Compound  Case  Method  Remark  Result
a Ga vacancy near the interface of HfO2 on GaAs(110)  1.1 Å into the GaAs from interface 2, the lower (110) face of GaAs against HfO2, at a site bonded to 3 As + 1 O  HSE06  one site in one model; one charge is only metastable; includes a wider rearrangement of the stack; the defect moves or rebonds away from this site; not converged with the cell's size; this method missed its lab check  -1/-2 trap level above the GaAs valence band edge 1.51 eV; trap depth below the GaAs conduction band edge, -1/-2 transition -0.26 eV; thermodynamic charge-state transition energy (-1/-2) measured from the valence band top of amorphous HfO₂ 4.63 eV; depth of the (-1/-2) defect level below the conduction band edge of amorphous HfO₂ 0.93 eV
a-Ga-Zn-O (cation ratio Ga:Zn = 1:2)  Zn atom (bonded to 4 O; 2.83 Å from the defect) at interstitial H (charge -1; as H on metal; nearest metals Zn at 1.7 Å, Ga at 1.8 Å, Ga at 2.7 Å, Zn at 2.8 Å and Zn at 3.0 Å)  HSE06 on r²SCAN geometries  such values missed their lab check; a learned potential made the glass; usually not the lowest form at this charge; includes a lasting rearrangement of the glass  ⁶⁷Zn C_Q -20.1 MHz
Be/Hf co-substituted wurtzite GaN with cation-site fractions of 4.17% Be and 4.17% Hf  σ = 0, single SQS configuration, Ga₄₄Be₂Hf₂N₄₈  r²SCAN+rVV10  -  effective coordination number (ECN) of N 4.0; mean bond length of nitrogen atoms 1.942 Å
bulk BAs (F-43m) in which Zn substitutes for 6.25% of the B (N_Zn = 2.3×10²¹ cm⁻³)  periodically doped with neutral impurities, r2SCAN cell parameters from before doping, excluding SOC  LAK on r²SCAN geometries  not checked against measurements  doping-induced shift of the lowest sublevel of the split valence band edge -1.244 eV; spectral weight (SW) of the lowest of the levels split from the top of the valence band 15 %; energy shift upon doping of the second-lowest component of the split valence band maximum 0.428 eV; second-lowest-sublevel spectral weight of the split valence band edge Ev 80 %
atomic H adsorbed on Ni-terminated δ-Ni2Si(100) (axes b < a < c) precovered with 11.5 H per nm²  in-plane cell area 1.05 nm²  optB88-vdW//rev-vdW-DF2  the same calculation in rev-vdW-DF2 missed its lab check on clean surfaces  formation energy relative to H₂(g) 0.16 eV; change in adsorption energy relative to the clean surface (positive = weaker binding) 0.38 eV
gaseous ZnHBr  name: bromohydridozinc  G0W0@ωB97X-D3(BJ)//ωB97X-D3(BJ)  not checked against measurements  binding energy of the occupied level numbered 2 from the HOMO, degenerate sets counted once 11.6 eV; binding energy of the occupied level numbered 3 from the HOMO, degenerate sets counted once 13.1 eV; binding energy of the occupied level numbered 4 from the HOMO, degenerate sets counted once 18.2 eV; binding energy of the occupied level numbered 5 from the HOMO, degenerate sets counted once 18.2 eV; binding energy of the occupied level numbered 6 from the HOMO, degenerate sets counted once 23.8 eV
a-In-Ga-O (cation ratio In:Ga = 1:1)  Ga atom (bonded to 4 O; 2.34 Å from the defect) at two interstitial H from a split H2 (charge 0; as one H on metal and a hydroxyl; the metals nearest to either H are In at 1.8 Å, Ga at 2.3 Å, In at 2.7 Å, In at 2.7 Å and In at 2.8 Å)  HSE06 on r²SCAN geometries  such values missed their lab check; a learned potential made the glass  gallium-71 quadrupolar coupling C_Q 21.5 MHz
a (110) superlattice of perovskite SrTiO3 and CaTiO3  2 and 2 cation planes in turn, stress-free  HSE06 on r²SCAN+rVV10 geometries  not checked against measurements  E − 0.5 E(perovskite SrTiO₃) − 0.5 E(perovskite CaTiO₃) 58.9 meV per formula unit
amorphous In2O3  nearest metal to an H on metal at an O vacancy holding two H (charge 0)  LAK ΔSCF on r²SCAN geometries  not checked against measurements; a learned potential made the glass; some sites aren't minima in HSE06; some sites include a lasting rearrangement of the glass  mean In 3d core-level binding-energy shift over 14 In sites (relative to the In mean in the defect-free film) 0.15 eV; minimum In 3d core-level shift (CLS) across 14 In sites, referenced to the mean In binding energy in the defect-free film -0.32 eV; In 3d chemical shift with respect to the average In 3d binding energy in the defect-free film, highest of 14 sites where that atom is indium 0.57 eV; 1-sigma scatter of the In 3d core-electron binding energy shift (ΔCEBE) across 14 sites where the atom concerned is indium 0.25 eV; In 3d core-level binding energy shift relative to the In average in the defect-free film, averaged over the 4 sites bonded to 4 O and 1 H 0.27 eV; In 3d core-level binding energy shift relative to the In average in the defect-free film, averaged over the 6 sites bonded to 5 O and 1 H 0.00 eV
supported Re_6 cluster on bare AlN(10-10)  before reaction with the surface  HSE06+D3(BJ)//r²SCAN+rVV10  the same calculation in r2SCAN+rVV10 missed its lab check; a larger cell may hold a lower, longer shape; the program warned about an electronic state; the flat form isn't level  energy of the heaped or upright form relative to the flat-lying form 0.91 eV
a-Ga-Zn-O (cation ratio Ga:Zn = 2:1)  O atom (bonded to 2 Ga and 1 Zn; 3.41 Å from the defect) at interstitial H (charge -1; as a hydroxyl; nearest metals Zn at 2.3 Å, Ga at 2.5 Å, Ga at 3.1 Å, Zn at 3.4 Å and Ga at 3.4 Å)  HSE06 on r²SCAN geometries  such values missed their lab check; a learned potential made the glass; metals trap two of the electrons  ¹⁷O quadrupolar coupling constant C_Q 4.45 MHz
OH-terminated α-cristobalite SiO₂(101) with 4.9 single Si-OH groups per nm²  band of the symmetric C-H stretch of CH3 bonded to C (2 modes per cell) at the reacting site after the step O-HfCl3* + iPrOH → O-HfCl2(OiPr)* + HCl (earlier: HfCl4 binds at O-H and loses Cl as HCl), in-plane cell area of 1.6 nm²  PBEsol  such values missed their lab check in r2SCAN+rVV10; another conformer than in r2SCAN+rVV10; the product may have lower forms  intensity-weighted ⟨ν̃_harm⟩ 2954 cm⁻¹
polar orthorhombic (Pca21) ZrO2  (101) film at +3% biaxial strain, uniform polarization reversal with the polar and spacer layers swapping roles  LDA  the same calculation in r2SCAN+rVV10 missed its lab check; real films switch at far lower fields  intrinsic coercive field for forward switching, from the steepest slope of the energy path 4.1 MV/cm; intrinsic coercive field for backward switching, from the steepest slope of the energy path 3.9 MV/cm
ZnF₂(110)  ligand transfer F* + SiCl2(CH3)2 → Cl* + SiFCl(CH3)2, which hands Cl to a top Zn atom (originally bonded to 5 F), surface area of 1.65 nm² per cell  ωB97M-V//r²SCAN+rVV10  r2SCAN+rVV10 missed its lab check on barriers; a more strongly bound state lies off this path  Ea,overall (largest rise from any state to a later one, incl. desorption) 0.83 eV
amorphous In-Zn oxide (In:Zn = 1:3)  O atom (bonded to 4 Zn; 2.69 Å from the defect) at an O vacancy holding two H (charge 0; as two H on metals; the missing O was bonded to 4 Zn; nearest metals Zn at 1.7 Å, Zn at 2.0 Å, Zn at 2.5 Å, Zn at 3.1 Å and Zn at 3.4 Å)  r2SCAN  not checked against measurements; a learned potential made the glass; includes a lasting rearrangement of the glass; with the core hole its sign may differ  initial-state O 1s core-level shift (CLS) from the mean O binding energy in the defect-free film -0.11 eV; change in the atom's initial-state O 1s binding energy on introducing the defect 0.08 eV
gaseous SbMe2(NHMe)  name: dimethyl(methylamido)antimony  G0W0@ωB97X-D3(BJ)//ωB97X-D3(BJ)  not checked against measurements  binding energy of the occupied level numbered 8 from the HOMO, degenerate sets counted once 14.4 eV; binding energy of the occupied level numbered 9 from the HOMO, degenerate sets counted once 14.8 eV; binding energy of the occupied level numbered 10 from the HOMO, degenerate sets counted once 15.6 eV; binding energy of the occupied level numbered 11 from the HOMO, degenerate sets counted once 17.0 eV; binding energy of the occupied level numbered 12 from the HOMO, degenerate sets counted once 21.4 eV; binding energy of the occupied level numbered 13 from the HOMO, degenerate sets counted once 21.9 eV
aqueous cleavage of the Si-O bond of the silicon oxynitride cluster model Si(NH₂)₂(OH)-OSiH₃ by HF with HCl  3 additional explicit water molecules, 1 M preassociated etchant, associative pathway  r²SCAN-D4/SMD//B3LYP-D4  this method missed its lab check  free energy ΔG at 25 °C of transition state 4 (formation of the Si-O bond) relative to the free reactants -85.4 kJ mol⁻¹; relative Gibbs energy of intermediate 4 (adduct, 25 °C, separated reactants taken as zero) -104.1 kJ mol⁻¹; Gibbs free energy of the fifth intermediate (adduct) relative to the separated reactants at 25 °C -91.6 kJ mol⁻¹; relative free energy ΔG of the adduct intermediate Int6 at 25 °C with the separated reactants taken as zero -79.2 kJ mol⁻¹; ΔG_rel(TS7) vs. separated reactants, Si-O dissociation, 25 °C -71.5 kJ mol⁻¹; G(product complex) − G(separated reactants) at 25 °C -103.6 kJ mol⁻¹
Si(110), with one H on each top Si atom  etch step (*Si)(*SiH)2Si• + ClF3(g) → (*Si)(*SiH)2SiF + ClF2(g) (the dangling bond taking F from ClF3), 1.25 nm² cell  r²SCAN+rVV10  not checked against measurements; a structure isn't fully relaxed; other bonds change too  ΣE(isolated products) − ΣE(isolated reactants) -3.72 eV; desorption energy of the gas-phase product 2.55 eV
clean InP(110)  neutral Te atom on P's site, 1.47 nm² cell  RPBE//r²SCAN+rVV10  r2SCAN+rVV10 missed its lab check; may include the trapping of the dopant's carrier  surface segregation energy referenced to layer 6, negative if favored -1.28 eV; segregation energy from the sixth atomic layer to the second atomic layer, negative if favourable -0.58 eV; energy change on moving the atom from the sixth layer to the third layer -0.46 eV; E_seg(6→4), negative = favourable -0.23 eV
breaking of the Si-Ge bond in a cluster model of SiGe, SiH(GeH₃)(OH)-GeH₃, on reaction with NH₂O⁻ in the aqueous phase  associative attack at 1 molar etchant, with 3 more water molecules included explicitly  ωB97M-V/C-PCM//B3LYP-D4  this method missed its lab check; the change with temperature is unreliable; ωB97M-V's barriers for Ge and SiGe are far above those from measured etch rates  common logarithm of the transition-state theory (TST) rate per bond per second in 1 molar etchant at 80 °C 7.0
clean (111) surface of iridium  Cl atom (bonded to Si, and to Ir of the surface) of intact adsorbed SiCl2, areal coverage of 0.98 per square nanometer  r²SCAN ΔSCF on r²SCAN+rVV10 geometries  its lab check passed, but had no case like this; at best metastable, as a reacted form is lower  Cl 2p3/2 core-level binding energy relative to EF (calibrated against one experimental peak) 198.76 eV
thermal ALD of RhAl on Al/Rh-terminated RhAl(110) from RhH(PF3)4, then Al(C2H5)3  doses: 10 Pa for 2 s then 100 Pa for 10 s, with 5 s purges  a mean-field microkinetic model on rev-vdW-DF2 (worse than guessing on published processes)  this model missed its lab check; growth from the precursor alone may be false; saturation is unsure, as dense layers rebuild the surface; no growth of RhAl, with solid C favoured; that may be false, as this functional puts deposition too far uphill  net per-cycle Al growth at 300 °C 0.031 atoms/nm²; net per-cycle Rh growth at 300 °C 0.00 atoms/nm²
isolated Rh adatom on Zn(0001) at an A step (square microfacet)  -  r²SCAN+rVV10  this method missed its lab check on metal adatoms; the adatom is metastable, as it's lower once it enters or rearranges the surface; the adatom is partly embedded, or the surface buckles under it  Ead at the lower side of the step edge (isolated-atom reference, negative = stable) -5.246 eV
2-ML-thick Cu film grown pseudomorphically on W(110)  -  RPBE  the added element's arrangement is assumed  electron work function 4.03 eV
rock-salt GaN co-doped with 8.33 at.% Zn and 8.33 at.% Ge (cation basis)  σ = 0, single SQS configuration, Ga₄₀Zn₄Ge₄N₄₈  r2SCAN  the same calculation in r2SCAN+rVV10 missed its lab check  energy above the wurtzite phase 889.6 meV per formula unit
bare (010) β-Ga₂O₃  Cl atom (in Cl2HSi; bonded to Si, and to Ga of the surface) of reacted SiHCl3 (split into Cl2HSi (on Ga and O) and Cl (on Ga)), areal coverage of 0.73 per square nanometer  HSE06 ΔSCF on r²SCAN+rVV10 geometries  its lab check passed, but had no case like this; the surface is metastable, as it has a lower form; other products may be lower  Cl 2p3/2 core-level binding energy (CLBE, from the surface's pre-adsorption vacuum level, aligned to one measured peak) 206.68 eV
adsorbed N(CH₃)₃ on Al/Ru-terminated RuAl(110)  -  r²SCAN+rVV10//rev-vdW-DF2  the same calculation in rev-vdW-DF2 missed its lab check on binding energies; the slab's lower magnetic state isn't used  harmonic-oscillator adsorption free energy at 10 Pa, 200 °C 0.05 eV; harmonic-oscillator adsorption free energy at 10 Pa, 300 °C 0.30 eV; harmonic-oscillator adsorption free energy at 10 Pa, 400 °C 0.55 eV
[Hf(C₉H₆NO)(OH)₃(H₂O)] species in an aqueous medium  distorted octahedral, singlet, ligand bound by 1 phenolic O and 1 ring N; ligand, in any protonation state: 8-hydroxyquinolinate  ωB97M-V/SMD//B3LYP-D4 with no outer waters  -  IAO partial charge of Hf 1.69 e; intrinsic atomic orbital charge on the 8-hydroxyquinolinate ligand -0.42 e; average net charge per OH⁻ ligand from IAO population analysis -0.48 e; intrinsic atomic orbital (IAO) charge of the aqua ligand 0.17 e; highest IAO charge on any H atom 0.438 e
Al_Zn-doped Zn₂SnO₄ (P₄₁₂₂) at 12.5% site fraction, 3.1×10²¹ Al/cm³  neutral impurity under periodic boundary conditions, site surrounded by 6 O, cell held at the undoped r2SCAN lattice, without spin-orbit coupling  r2SCAN  the same calculation in HSE06 missed its lab check  rigid-band blue shift of the absorption edge of the undoped host at the same electron density 1.912 eV; rigid-band conductivity effective mass of the pure host at the same free-electron density 0.591 m0; unscreened free-carrier plasma energy from rigid filling of the undoped host's conduction bands to the same electron concentration 2.68 eV
adsorbate-free TiN(100)  ordered monolayer of the sulfonic acid C4H10O3S (R-SO3H → RSO3* + ½ H2, R = butyl), coverage 4.48 molecules nm⁻², 2 per surface cell  rev-vdW-DF2  this kind of calculation missed its lab check; such changes were mostly too negative  ΔΦ 1.03 eV
amorphous In-Ga-Zn-O (In:Ga:Zn = 2:1:2)  O atom (bonded to 1 In, 1 Ga and 1 Zn; 2.54 Å from the defect) at interstitial H (charge +1; as a hydroxyl; nearest metals Zn at 2.5 Å, Zn at 2.5 Å, Ga at 2.5 Å, In at 2.7 Å and In at 3.2 Å)  LAK on r²SCAN geometries  such values missed their lab check; a learned potential made the glass  ¹⁷O quadrupolar coupling constant C_Q 5.93 MHz
H elimination from adsorbed Ru(C₆H₆)(chd), giving Ru(cyclo[CCHCHCHCHCH])(chd)* and H*, on Ru(0001) at a CO precoverage of 7.5 nm⁻²  1.59 nm² cell, chd: 1,3-cyclohexadiene  RPBE//rev-vdW-DF2  the reactant is unbound in this method, so this means little  ETS − EIS, with the adsorbed reactant as initial state 0.62 eV